formula  space group  case  functional  remark  result
extra molybdenum atom in amorphous SiO2 with an OH content of one group per six Si atoms  -  +3 charge state, Fermi level at the middle of the gap, averaged over supercells using the most stable site in each  DD-PBE0 on r²SCAN geometries  not checked against measurements; the glass is a bond-switching model; the glass settled further in some cells  dissolution energy with respect to a free Mo atom -0.20 eV
amorphous Si44N62H26 (a model of SiN:H at 20 at.% H concentration)  -  one HF molecule, most stable site in a single supercell, center 2.12 Å from the nearest unperturbed host atom, shortest guest–host distance d(H–N) = 1.61 Å  r²SCAN+rVV10  not checked against measurements; the glass is a bond-switching model; for the intact gas, which may also react with the glass  solution energy E_sol (gas-phase reference, negative = bound) -0.79 eV; ZPE correction to the solution energy 0.06 eV
OSG (SiCOH) with one methyl group per Si atom (modeled as Si22C22O33H66)  -  one HF molecule, most stable site in a single supercell, center 1.72 Å from the nearest unperturbed host atom, shortest guest–host distance d(H–O) = 1.62 Å  PBE0-D3(BJ) on r²SCAN+rVV10 geometries  not checked against measurements; the glass is a bond-switching model  solution energy E_sol (gas-phase reference, negative = bound) -0.44 eV
porous organosilicate glass (SiCOH) with two methyl groups to three Si (modelled as Si27C18O45H54)  -  one Ar atom, at one cell's lowest site, centred 2.91 Å from the nearest atom of the undisturbed glass, closest contact Ar to H 3.00 Å  PBE0-D3(BJ) on r²SCAN+rVV10 geometries  not checked against measurements; the glass is a bond-switching model  solution energy E_sol (gas-phase reference, negative = bound) -0.20 eV
interstitial In atom in borosilicate glass with a B:Si ratio of 4:15  -  +2 charge state, Fermi level at the middle of the gap, averaged over supercells using the most stable site in each  DD-PBE0 on r²SCAN geometries  not checked against measurements; the glass is a bond-switching model  dissolution energy with respect to a free In atom 0.63 eV
interstitial Si in amorphous Ta4N  -  seeded in the largest open-volume sites and relaxed, site-averaged  PBEsol on r²SCAN geometries  not checked against measurements; a learned potential made the glass  solution energy relative to bulk Si -1.52 eV
Co  P63/mmc  B trapped at a vacancy, ferromagnetic, B next to 12 Co, including the vacancy's formation, B taken from α-rhombohedral B  r²SCAN on rescaled RPBE geometries  not checked against measurements; this functional tends to overestimate metals' moments  solution energy E_sol excluding zero-point energy 0.94 eV
an extra Sb atom in fluorosilicate glass (SiOF) with 7% F  -  charge +1, Fermi level at mid-gap, mean over cells' lowest sites  HSE06 on r²SCAN geometries  not checked against measurements; the glass is a bond-switching model  dissolution energy with respect to a free Sb atom 0.50 eV